Compound	System	Functional	Remark	Result
molybdenum thermal ALD on the Mo(110) surface by alternating MoF5 and (CH3)2NNH2 pulses	doses: 10 Pa for 2 s then 100 Pa for 10 s, with 5 s purges	a mean-field microkinetic model on optB88-vdW//rev-vdW-DF2 (worse than guessing on published processes)	this model missed its lab check; no growth of Mo; that may be false, as this functional puts deposition too far uphill; not yet steady	net Mo deposition per ALD cycle at 100 °C 0.011 atoms/nm²
thermal AB-cycle ALD of Mo3Si (A = MoOCl4, B = SiH2I2) on Si-terminated Mo3Si(110)	doses: 10 Pa for 2 s then 100 Pa for 10 s, with 5 s purges	a mean-field microkinetic model on rev-vdW-DF2 (worse than guessing on published processes)	this model missed its lab check; some by-products' volatility is assumed; saturation is unsure, as dense layers rebuild the surface; by-products leave only because the model's crowding weakens their binding; self-limited growth, off the film's composition; the amount may depend on the film's assumed reach	net Mo deposition per ALD cycle at 300 °C 1.3 atoms/nm²; net Si deposition per ALD cycle at 300 °C 2.5 atoms/nm²; net Mo deposition per ALD cycle at 400 °C 1.3 atoms/nm²; net Si deposition per ALD cycle at 400 °C 2.5 atoms/nm²
thermal-mode ALD of MoSi2, step 1 Mo(CO)6, step 2 SiHCl3, step 3 H2, on the Si-terminated tetragonal MoSi2(112) growth surface	doses: 10 Pa for 2 s then 100 Pa for 10 s then 100 Pa for 10 s, with 5 s purges	a mean-field microkinetic model on optB88-vdW//rev-vdW-DF2 (worse than guessing on published processes)	this model missed its lab check; the model has no sink for the precursor's carbon, so any that stays limits growth; no growth of MoSi2; that may be false, as this functional puts deposition too far uphill	net Mo deposition per ALD cycle at 100 °C 0.00 atoms/nm²; net Si deposition per ALD cycle at 100 °C 0.00 atoms/nm²; net Mo deposition per ALD cycle at 200 °C 0.00 atoms/nm²; net Si deposition per ALD cycle at 200 °C 0.00 atoms/nm²; net Mo deposition per ALD cycle at 400 °C 0.025 atoms/nm²; net Si deposition per ALD cycle at 400 °C 0.049 atoms/nm²